Crystal & Space group & System & Functional & Result \\
\hline
WNb3 & P4/mmm & - & r²SCAN & density of states within about 0.2 eV of the Fermi level 1.046 states/eV per atom; mean Fermi velocity 5.684 10⁵ m/s; shear modulus (Hill average) 33.65 GPa; Young's modulus (Hill average) 95.66 GPa; elastic constant C11 295.8 GPa; elastic constant C12 165.6 GPa \\
hcp hafnium & P63/mmc & +4.5% shear, axes [1-100] and [11-20] & r²SCAN & density of states within about 0.2 eV of the Fermi level 0.713 states/eV per atom; Drude plasma energy (mean over directions) 4.260 eV; resistivity times mean free path, ρλ (mean over directions) 13.90 10⁻¹⁶ Ω m²; energy relative to the unstrained cell 8.857 meV/atom; shear stress 2.763 GPa \\